DFT results

1. amorphous In-Zn-O with In:Zn = 1:2, Zn atom (bonded to 4 O; 3.99 Å from the defect) at an O vacancy holding two H (charge +2; as one H on metal and a hydroxyl; the missing O was bonded to 2 In and 1 Zn; nearest metals Zn at 1.9 Å, In at 2.0 Å, In at 2.0 Å, In at 3.2 Å and Zn at 3.9 Å): LAK on r2SCAN geometries (remark: such values missed their lab check; a learned potential made the glass) quadrupole coupling C_Q of ⁶⁷Zn 21.0 MHz
2. amorphous In-Zn-O with In:Zn = 1:5, Zn atom (with a share of the trapped electrons; neighbours O at 2.01, 2.07 and 2.09 Å; nearest metal Zn at 2.61 Å; 1.6 Å from the defect) at an O vacancy (charge 0; the missing O was bonded to 4 Zn; nearest metals Zn at 1.6 Å, Zn at 1.7 Å, Zn at 1.8 Å, Zn at 2.0 Å and Zn at 3.4 Å): LAK on r2SCAN geometries (remark: such values missed their lab check; a learned potential made the glass) quadrupole coupling C_Q of ⁶⁷Zn -12.5 MHz, field-gradient asymmetry η 0.17
3. In-Ga-Zn oxide (amorphous, 2:1:3 metal atomic ratio), Zn atom (bonded to 5 O at 1.95 to 2.41 Å), no defects, quench #4: DFT-r2SCAN (remark: such values missed their lab check; a learned potential made the glass) quadrupole coupling C_Q of ⁶⁷Zn 16.9 MHz, field-gradient asymmetry η 0.59
4. amorphous Ga-Zn oxide (Ga:Zn = 1:1), Zn atom (bonded to 4 O; to 5 O without the defect; 2.39 Å from the defect) at an O vacancy holding one H (charge -1; as H on metal; the missing O was bonded to 2 Ga and 2 Zn; nearest metals Ga at 1.1 Å, Ga at 1.7 Å, Zn at 2.3 Å, Zn at 2.4 Å and Zn at 3.5 Å): LAK on r2SCAN geometries (remark: such values missed their lab check; a learned potential made the glass; metals trap two of the electrons) quadrupole coupling C_Q of ⁶⁷Zn 14.5 MHz
5. amorphous Ga-Zn-O with Ga:Zn = 1:2, Zn atom (bonded to 4 O; to 5 O without the defect; 2.38 Å from the defect) at an O vacancy (charge 0; the missing O was bonded to 1 Ga and 3 Zn; nearest metals Zn at 1.4 Å, Ga at 1.7 Å, Zn at 1.9 Å, Zn at 2.4 Å and Zn at 3.4 Å): DFT-r2SCAN (remark: such values missed their lab check; a learned potential made the glass) quadrupole coupling C_Q of ⁶⁷Zn -26.2 MHz, field-gradient asymmetry η 0.83